Calculated properties

LaTeF in P-6m2 was studied in DFT-r2SCAN, where its density equals 6.48 g/cm³ and its cohesive energy equals 5.43 eV/atom.
Within r2SCAN+rVV10, the (100) surface plane of orthorhombic AlInS3 in Pnma, No. 62 is found to have an ionization energy of 7.09 eV.
Within r2SCAN (on a learned potential's structures, which DFT didn't relax again where its forces were small, with any size correction from that potential's own relaxations), hexagonal CFMgO3Rb in P-62m, No. 189 is found to have a migration barrier for Mg by vacancies of 1.86 eV.
tetragonal AcMg2Pd2 in I4/mmm, No. 139 was studied in DFT-r2SCAN, where its calculated band gap equals 0.00 eV.
Within DFT-PBE, tetragonal Al6CaCsGe2 in P4/mmm, No. 123 is found to have an energy of formation of -0.18 eV/atom.
NaLi2As in P63/mmc was studied in DFT-r2SCAN, where its density equals 2.77 g/cm³, its energy above competing phases equals 96 meV/atom and its cohesive energy equals 2.41 eV/atom.
Within DFT-r2SCAN, NaLa in P4/nmm is found to have a volume of 37.2 Å³/atom.
Within VASP (LDA), the Ge PKA in GaAs (ε = +2%) is found to have a displacement threshold of 8.06 eV, a barrier against return of 0.552 eV and a pair's relaxation volume of 2.75 Å³.
cubic I6PoRb2 in Fm-3m, No. 225 was studied in r2SCAN+rVV10, where its density equals 4.74 g/cm³, its energy above competing phases equals 17 meV/atom and its cohesive energy equals 2.36 eV/atom.
Within DFT-r2SCAN, the (110) surface of ZnBe2O3 in Cmc21 is found to have a surface energy of 1.08 J/m2.
Mg2ThN2 in P-3m1 was studied in DFT-r2SCAN, where its bulk modulus equals 132 GPa.
Within DFT-r2SCAN, La4Rh7Tl6 in Im-3m is found to have a volume of 21.8 Å³/atom.
Within DFT-r2SCAN, orthorhombic MgO4RhSc in Imma, No. 74 is found to have a net moment of 0.00 μB/atom.
orthorhombic anhydrous magnesium sulfate in Cmcm, No. 63 (ion: Mg, by: vacancy, directions: 3) was studied in r2SCAN (on a learned potential's structures, which DFT didn't relax again where its forces were small, with any size correction from that potential's own relaxations), where its migration barrier for Mg by vacancies in all three directions equals 2.39 eV.
rhombohedral Au4Ca3 in R-3, No. 148 was studied in DFT-PBE, where its net moment equals 0.00 μB/atom.
Within DFT-PBE, Ir2Be in I4/mcm is found to have a volume of 12.3 Å³/atom.
The (010) surface plane of orthorhombic CuGe2NdRh in Cmme, No. 67 was studied in RPBE, where its adsorption energy of C by RPBE equals 3.15 eV.
Within r2SCAN+rVV10, LuNiC2 in Amm2 is found to have a net moment of 0.00 μB/atom.
The (10-11) surface of MgCd2I6 in P-31m was studied in r2SCAN+rVV10, where its surface energy equals 0.24 J/m2.
SrCCl in P-3m1 was studied in r2SCAN+rVV10, where its volume equals 35.3 Å³/atom.
A Te substitutional on I (Te_I) in trigonal I5N4NaSr8 in P-3m1, No. 164 was studied in r2SCAN+rVV10, against HSE06's band edges, where its defect's acceptor level, above the valence-band top equals 0.43 eV, its defect's deepest level, from the nearer band edge equals 0.43 eV and its defect's classical barrier to capture equals 2.97 eV.
Th2TlC2Te2 in P21/c was studied in DFT-HSE06, where its calculated band gap equals 0.00 eV.
PdSbTe in P213 was studied in DFT-r2SCAN, where its net moment equals 0.00 μB/atom.
Si: silicon with 3 Ag and 1 H added, structure e7a031 was studied in our DFT code (PBEsol), where its energy from the start equals -0.29 eV.